Calculated properties

formula  space group  case  theory  remark  result
(110) SnSrGeO5 surface  C2/c  outermost layer O, subsurface Sr  r²SCAN  -  filled surface states above valence top 1.30 eV; tensile surface stress averaged over directions 2.2 N/m
Zn(GaxRh1−x)2O4 (x = 0.25)  Fd-3m  randomly substituted solid solution  r²SCAN  -  mixing energy -7.6 meV/atom; interaction parameter -0.142 eV per shared site; density 6.96 g/cm³; volume above Vegard's law 0.0 %
LaMg3Rh  P21/m  (001) surface, ending in Mg over 2 Mg  r²SCAN  -  surface energy 0.72 J/m2
Pr2AuP3  Pnma  (001) surface, ending in Pr over 2 P  r²SCAN  -  work function 3.01 eV
half-Heusler PtTiGe  -  H_i  r2SCAN with HSE06 band edges  -  transition level above valence band (+1/-1) 0.97 eV; transition level below conduction band (+1/-1) 0.65 eV
marcasite iron ditelluride  -  I_Te, at the allowed chemical potentials that minimize its formation energy  r2SCAN with HSE06 band edges  further charges may be stable  formation energy with Fermi level at valence band top (charge +1) 1.73 eV; formation energy with Fermi level at valence band top (charge 0) 2.80 eV
spinel magnesium scandium selenide  -  Mg_i, at the allowed chemical potentials that minimize its formation energy  r2SCAN with HSE06 band edges  further charges may be stable  formation energy with Fermi level in mid gap 0.01 eV
TiGeO4  Cmmm  Nd_Ti, at the allowed chemical potentials that minimize its formation energy  r2SCAN with HSE06 band edges  -  formation energy with Fermi level in mid gap 4.03 eV
α-quartz silica  P3_221  As_Si-N_O pair  PBE0  -  binding energy (positive if they attract) (As_Si(+1) + N_O(0) → As_Si–N_O(+1)) 0.60 eV; binding energy (positive if they attract) (As_Si(+1) + N_O(-1) → As_Si–N_O(0)) 2.76 eV
ordered Mg0.5Cd0.5Te  R3m  Cr_Mg  r2SCAN+rVV10 with HSE06 band edges  -  emission width at 300 K (hole capture at charge -1) 0.22 eV
(100) orthorhombic copper niobate surface  -  outermost layer half a layer of Cu, subsurface O  r²SCAN  -  moment within spheres of topmost atoms (Cu) 0.63 μB
lead zirconate  Pbam  neutral V_O, lattice site 4e, (x, y, z) = (0, 0, 0.3), at the O-rich chemical potential  r²SCAN  -  unrelaxed formation energy 5.56 eV; change of net moment 0.0 μB
(101) AgPdS2O8 surface  C2/m  outermost layer 4 O, subsurface S, from the bulk band edges  r²SCAN  -  ionization potential 7.40 eV
sodium lithium cadmium bromide NaLiCdBr4  Imma  Li vacancy diffusion, ion charge: 1, path: the easiest  HSE06 on a learned potential's paths  -  migration barrier 0.17 eV
RuIrO4  I41md  (100) surface, ending in O over RuIrO2  r²SCAN  -  outer atoms move out from slab middle (O) -0.01 Å
1T-titanium disulfide  -  O_S, at the allowed chemical potentials that minimize its formation energy  r2SCAN+rVV10 with HSE06 band edges  -  formation energy with Fermi level at valence band top (charge 0) 0.46 eV
rubidium silver selenide RbAgSe4  P2_12_12_1  Cl_Se, 4a site, fractional coordinates 0.19, 0.86, 0.1, growth limit where the defect forms most readily  r2SCAN+rVV10 with HSE06 band edges  -  formation energy with Fermi level at valence band top (charge +1) 0.78 eV; formation energy with Fermi level at valence band top (charge 0) 1.40 eV; formation energy with Fermi level at valence band top (charge -1) 2.34 eV
(0001) intermetallic ZrPt3Al2 surface  P6_3/mmc  outermost layer Al, subsurface Pt  r²SCAN  -  work function 4.62 eV
SrMgF4  Cmc21  Sm on Sr's site  r2SCAN with HSE06 band edges  further charges may be stable  unpaired electrons outside 4f shells (charge +1) 0.00; unpaired electrons outside 4f shells (charge 0) 1
SrCaCu(PO4)2  P-1  (01-1) surface, ending in O over O and CuO2, from the bulk band edges  r²SCAN  -  ionization potential 6.39 eV
LaV2O9I  Pbcm  F_O, 4d site at (0.48, 1.0, 0.25), in equilibrium with the decomposition phases  r2SCAN with HSE06 band edges  -  formation energy with Fermi level in mid gap 0.84 eV
GeSi7  P-43m  Ga on Ge's site, in the growth that favours it most  r2SCAN with HSE06 band edges  -  formation energy with Fermi level at valence band top (charge 0) 0.95 eV; formation energy with Fermi level at valence band top (charge -1) 0.99 eV
Ba(AsF6)F  P-1  K on Ba's site, in the growth that favours it most  r2SCAN with HSE06 band edges  -  formation energy with Fermi level in mid gap 0.02 eV
Ag2S2O7  P-1  (010) surface, ending in O over O  r²SCAN  -  outer atoms move out from slab middle (O) 0.12 Å